Computed values

We ran rev-vdW-DF2//r²SCAN+rVV10 on the reaction Ru(C5H5)(CO)2* + H2 → RuH(C5H5)(CO)2* + H* (with that H on an atom that held the fragment, and then RuC7H6O2 leaves to the gas) on amorphous Ta2O5 (4.7 OH/nm²) after O-H* + RuCpEt(CO)2 → O-Ru(C5H5)(CO)2* + C2H6 (1.27 nm² surface unit cell) (remark: not checked against measurements; one patch of a glass that a learned potential made; the slab has a lower form) and found that its reaction barrier from the adsorbed state is 1.27 eV, its TS energy relative to separated reactants is 1.20 eV, its reaction energy from the separated reactants to the adsorbed products is -0.47 eV, its reaction energy between isolated reactants and isolated products is 0.43 eV and its energy of desorption of the volatile product is 0.89 eV. We ran r²SCAN+rVV10 on the reaction MoO2Cl2 → MoO2Cl* + Cl* on bare β-Mo2N(001) (1.44 nm² surface unit cell) (remark: this method missed its lab check on barriers; its electronic state is in doubt; r2SCAN+rVV10's magnetism here may be an artefact; the slab has a lower form) and found that its reaction barrier from the adsorbed state is 0.38 eV and its TS energy relative to separated reactants is -5.41 eV. When the reaction HfCp(NMe2)3 → Hf(C5H5)(NMe2)2* + NMe2* (opening one of the surface's Si-O bonds; HfCp(NMe2)3 = (cyclopentadienyl)tris(dimethylamido)hafnium) on (101) face of α-cristobalite (SiO2) bearing 4.9 silicon–hydrogen bonds per square nanometer (1.63 nm² surface unit cell) is calculated with rev-vdW-DF2//r²SCAN+rVV10 (remark: r2SCAN+rVV10 missed its lab check on barriers; a lower path may exist), the reaction barrier from the adsorbed state is 2.81 eV and the TS energy relative to separated reactants is 2.25 eV. We ran optB88-vdW//r²SCAN+rVV10 on the reaction O-H* + WCl5 → O-WCl4* + HCl on TiN(111), with a full layer of O in the places of the next N, and H on one O in three (0.93 nm² cell) (remark: r2SCAN+rVV10 missed its lab check on barriers; a lower path may exist; crowded by its periodic images; includes a surface proton's move; other bonds change too; the adsorbed molecule is an ion) and found that its reaction barrier from the adsorbed state is 1.12 eV. We ran HSE06-D3(BJ)//r²SCAN+rVV10 on the reaction C6H9* + H2O → BuCCH + OH* at a full inhibitor layer of 1-hexyne (bound by BuCCH + OH* → C6H9* + H2O; 5.0 per nm²) on a-HfO2 slab with 6.7 surface OH per nm² (1.19 nm² surface unit cell) (remark: r2SCAN+rVV10 missed its lab check on layers' densities and losses; one patch of a glass that a learned potential made; other bonds change too; the reference surface relaxed to a lower form) and found that its reaction barrier from the adsorbed state is 0.84 eV, its TS energy relative to separated reactants is 0.02 eV, its reaction energy from the separated reactants to the adsorbed products is -0.94 eV, its reaction energy between isolated reactants and isolated products is -0.55 eV and its energy of desorption of the volatile product is 0.38 eV. When the reaction Mo(PhEt)2 → C16H19Mo* + H* (by C-H scission; Mo(PhEt)2 = bis(ethylbenzene)molybdenum) on pristine Cu(111) (1.48 nm² surface unit cell) is calculated with rev-vdW-DF2//r²SCAN+rVV10 (remark: r2SCAN+rVV10 missed its lab check on barriers; crowded by its periodic images; the adsorbed molecule is an ion; the path was followed in a higher electronic state; the saddle may be that of another motion), the reaction barrier from the adsorbed state is 1.62 eV. We ran RPBE//r²SCAN+rVV10 on the reaction C5H7O2* + H* → Hacac at a full inhibitor layer of acetylacetone (enol) (bound by Hacac + OH* → C5H7O2* + H2O; 2.5 per nm²) on OH-terminated disordered RuO2 layer on Ru(0001) at 3.8 OH/nm², modelling native ruthenium oxide (1.57 nm² surface unit cell) (remark: r2SCAN+rVV10 missed its lab check on layers' densities and losses; a higher saddle may lie on the way; a structure isn't fully relaxed; its electronic state is in doubt; one patch of a glass that a learned potential made; other bonds change too) and found that its reaction barrier is 2.22 eV. We ran rev-vdW-DF2//r²SCAN+rVV10 on the reaction Ru(tmm)(CO)3 → C7H5O3Ru* + H* (by C-H scission; Ru(tmm)(CO)3 = tricarbonyl(trimethylenemethane)ruthenium) at a full inhibitor layer of acetylacetone (enol) (bound by Hacac → C5H7O2* + ½ H2; 2.7 per nm²) on pristine W(110) (1.48 nm² surface unit cell) (remark: not checked against measurements; an unconfirmed saddle; the top may be a constrained point on the way into the layer) and found that its reaction barrier from the adsorbed state is 2.70 eV. When the reaction Si-H* + HfCp(NMe2)3 → Si-Hf(C5H5)(NMe2)2* + HNMe2 (HfCp(NMe2)3 = (cyclopentadienyl)tris(dimethylamido)hafnium) on β-Si3N4(0001) with 6.0 Si-H and 6.0 NH per nm² (1.50 nm² cell) is calculated with HSE06-D3(BJ)//r²SCAN+rVV10 (remark: r2SCAN+rVV10 missed its lab check on barriers; a lower path may exist), the reaction barrier from the adsorbed state is 1.92 eV and the TS energy relative to separated reactants is 1.00 eV. When the reaction Ru(C6H6)(chd·H)* + H2 → Ru(chd·H)(H2)* + C6H6 on amorphous MoO3 with 4.1 OH per nm² (a model of molybdenum's native oxide), carrying the product of O-H* + Ru(C6H6)(chd) → O-Ru(C6H6)(chd·H)* (1.46 nm² cell) is calculated with r²SCAN+rVV10 (remark: not checked against measurements; a lower path may exist; from a constrained structure, not a true saddle; its electronic state is in doubt; one patch of a glass that a learned potential made; the precursor's own reaction is doubtful), the reaction barrier from the adsorbed state is 1.43 eV and the TS energy relative to separated reactants is 1.29 eV. We ran HSE06-D3(BJ)//r²SCAN+rVV10 on the reaction O-H* + HfCp(NMe2)3 → O-Hf(NMe2)3* + CpH (with further changes of bonds; HfCp(NMe2)3 = (cyclopentadienyl)tris(dimethylamido)hafnium) on hydroxylated rutile-type SnO2(110) with 4.7 μ1-OH and 4.7 μ2-OH per nm² (1.29 nm² surface unit cell) (remark: r2SCAN+rVV10 missed its lab check on barriers; a higher saddle may lie on the way; a lower path may exist; an electron probably moves on adsorption; sensitive to the slab's thickness) and found that its reaction barrier from the adsorbed state is 1.04 eV. We ran HSE06-D3(BJ)//r²SCAN+rVV10 on the reaction C7H18NO3Si* + H* → C7H19NO3Si at a full inhibitor layer of (3-aminopropyl)triethoxysilane (bound by APTES + H* → SiC7H18NO2* + C2H6O; 0.9 per nm²) on a-Al2O3 slab with 7.2 surface OH per nm² (1.11 nm² surface unit cell) (remark: r2SCAN+rVV10 missed its lab check on layers' densities and losses; one patch of a glass that a learned potential made; the slab has a lower form) and found that its reaction barrier is 0.81 eV, its largest barrier from any local minimum along the path is 0.91 eV, its ΔEr (products adsorbed on the surface) is 0.70 eV, its ΔEr (gaseous product desorbed) is 2.78 eV and its energy of desorption of the volatile product is 2.07 eV. We ran optB88-vdW//r²SCAN+rVV10 on the reaction Ru(acac)2(CO)2 → C12H13O6Ru* + H* (by C-H scission; Ru(acac)2(CO)2 = bis(acetylacetonato)dicarbonylruthenium) on pristine Pt(111) (1.67 nm² surface unit cell) (remark: r2SCAN+rVV10 missed its lab check on barriers; the adsorbed molecule has a nearly broken bond) and found that its reaction barrier from the adsorbed state is 0.98 eV. We ran rev-vdW-DF2//r²SCAN+rVV10 on the reaction MoO2Cl2 → MoO2Cl* + Cl* at a full inhibitor layer of pyridine (bound by pyridine → C5H4N* + ½ H2; 5.2 per nm²) on bare cubic TaN(100), distorted (1.54 nm² surface unit cell) (remark: not checked against measurements; the adsorbed precursor is ionized, so this holds only at about one per cell; the ideal slab's distortion is peculiar to this cell; the reference layer relaxed to a lower form) and found that its reaction barrier from the adsorbed state is 2.97 eV. When the reaction C3H8N* + H2O → NMe3 + OH* at a full inhibitor layer of trimethylamine (bound by NMe3 → C3H8N* + ½ H2; 3.2 per nm²) on bare Ru(0001) (1.57 nm² cell) is calculated with r²SCAN+rVV10 (remark: this method missed its lab check on layers' densities and losses; includes a rearrangement of the surface), the reaction barrier from the adsorbed state is 1.01 eV. When the reaction MoH2(C5H5)* + H2 → MoH3* + CpH on hydroxylated monoclinic ZrO2(-111), with 4.5 bridging OH per nm², carrying the product of O-H* + MoCp2H2 → O-MoH2(C5H5)* + CpH (1.33 nm² surface unit cell) is calculated with HSE06-D3(BJ)//r²SCAN+rVV10 (remark: not checked against measurements; the saddle covers only part of the step), the reaction barrier from the adsorbed state is 0.56 eV, the TS energy relative to separated reactants is 0.39 eV and the largest barrier from any local minimum along the path is 0.60 eV. We ran r²SCAN+rVV10 on the reaction HfCp(NMe2)3 → C11H22HfN3* + H* (by C-H scission, on the surface's metal atoms; HfCp(NMe2)3 = (cyclopentadienyl)tris(dimethylamido)hafnium) on O-precovered Mo(110) (θ = 0.5 ML, threefold hollows, 2×1 structure) (1.12 nm² surface unit cell) (remark: this method missed its lab check on barriers; a lower path may exist; crowded by its periodic images; other bonds change too) and found that its reaction barrier from the adsorbed state is 0.78 eV. We ran ωB97M-V//r²SCAN+rVV10 on the reaction O-H* + Hf(MeCp)2Me(OMe) → O-Hf(MeCp)2(OMe)* + CH4 (Hf(MeCp)2Me(OMe) = methoxo(methyl)bis(methylcyclopentadienyl)hafnium) on amorphous Si2N2O (1.7 NH2/nm², 3.4 OH/nm², 3.4 NH/nm²) (1.18 nm² surface unit cell) (remark: r2SCAN+rVV10 missed its lab check on barriers; its edge-sharing tetrahedra may be unusually reactive; one patch of a glass that a learned potential made; the slab has a lower form) and found that its reaction barrier from the adsorbed state is 1.02 eV and its TS energy relative to separated reactants is -0.24 eV. When the reaction MoH2(C5H5)* + H2 → MoH3(C5H5)* + H* (with that H on an atom that held the fragment) on amorphous WO3 with 4.1 OH per nm² (a model of tungsten's native oxide), carrying the product of O-H* + MoCp2H2 → O-MoH2(C5H5)* + CpH (1.46 nm² cell) is calculated with optB88-vdW//r²SCAN+rVV10 (remark: not checked against measurements; a higher saddle may lie on the way; an unconfirmed saddle; one patch of a glass that a learned potential made), the reaction barrier from the adsorbed state is 0.92 eV and the TS energy relative to separated reactants is 0.80 eV. We ran rev-vdW-DF2//r²SCAN+rVV10 on the reaction Si-H* + MoO2(acac)2 → Si-(MoO2(acac)2·H)* (MoO2(acac)2 = bis(acetylacetonato)dioxomolybdenum) on dimerized Si(100)-(2×1) surface saturated with one H atom per dimer atom (2.36 nm² surface unit cell) (remark: r2SCAN+rVV10 missed its lab check on barriers; a spin crossing wasn't calculated; the path was followed in a higher electronic state) and found that its reaction barrier from the adsorbed state is 0.93 eV and its TS energy relative to separated reactants is 0.17 eV. When the reaction Ru(PhEt)(Et-chd) → Ru(PhEt)* + Et-chd (Ru(PhEt)(Et-chd) = (1-ethyl-1,4-cyclohexadiene)(ethylbenzene)ruthenium) on a-InGaZnO4 slab with 6.9 surface OH per nm² (1.16 nm² surface unit cell) is calculated with HSE06-D3(BJ)//r²SCAN+rVV10 (remark: r2SCAN+rVV10 missed its lab check on barriers; a lower path may exist; crowded by its periodic images; one patch of a glass that a learned potential made; the saddle may be that of another motion; the slab has a lower form), the reaction barrier from the adsorbed state is 1.68 eV. When the reaction Ge-H* + MoO2Cl2 → Ge-Cl* + MoHO2Cl on H-covered Si0.5Ge0.5(100)-(2×1) in which both atoms of every dimer carry one H each (1.22 nm² surface unit cell) is calculated with optB88-vdW//r²SCAN+rVV10 (remark: r2SCAN+rVV10 missed its lab check on barriers; one random arrangement of the alloy), the reaction barrier from the adsorbed state is 0.79 eV and the TS energy relative to separated reactants is 0.26 eV. When the reaction O-H* + MoO2(acac)2 → O-MoO(OH)(acac)2* (MoO2(acac)2 = bis(acetylacetonato)dioxomolybdenum) on Cu2O(100) with 5.6 bridging OH per nm² (a model of copper's native oxide) (1.43 nm² cell) is calculated with HSE06-D3(BJ)//r²SCAN+rVV10 (remark: r2SCAN+rVV10 missed its lab check on barriers; a higher saddle may lie on the way; an unconfirmed saddle; crowded by its periodic images; its electronic state is in doubt), the reaction barrier from the adsorbed state is 1.35 eV.